First-principles data

[LC-ωPBE-D3(BJ)/SMD//B3LYP-D4] cleavage of the Hf–O bond by aqueous HF2⁻ in the Hf(OH)3-OHf(OH)3 cluster model of HfO2, no further explicit waters, etchant at 1 mol/L, a path on which the metal first binds the new group (remark: this method missed its lab check; a structure keeps a stray imaginary mode; includes the metal's uptake of water; the metal may hold too few waters; with so few waters the separated reactants lie too high, so the etchant seems too reactive; forms with a further bridge, which can be much lower, were left out): Gibbs free energy at 25 °C of the 3rd intermediate (bond uncleaved, newly coordinated non-aqua ligand on the metal) minus that of the isolated reactants = -108.6 kJ/mol
[ωB97M-V/SMD//B3LYP-D4] cleavage of the Si–Ge bond by aqueous HF2⁻ in the SiF3-GeH3 cluster model of SiGe, 3 additional explicit H₂O, etchant at 1 mol L⁻¹, associative reaction path (remark: this method missed its lab check): INT3 free energy at 25 °C referenced to infinitely separated reactants (after bond scission, with a new group on the reaction center) = -4.3 kJ/mol, relative Gibbs energy of TS4 (2 H transfers, 25 °C, separated reactants taken as zero) = 0.3 kJ/mol